Computed values

Crystal & Symmetry & Method & Result \\
\hline
Nb2Co3Rh3 & Pmmm & r²SCAN & main component Vzz of the EFG tensor at Nb -0.31 ×10²¹ V/m²; Nb quadrupolar asymmetry parameter ηQ 0.91; modulus of the niobium nuclear quadrupole coupling e²Qq/h 2.43 MHz; highest ν_NQR(Nb) 0.376 MHz \\
C16H12NiO12 & No. 2 & r²SCAN+rVV10 & magnetic moment at the Ni site 1.69 μB \\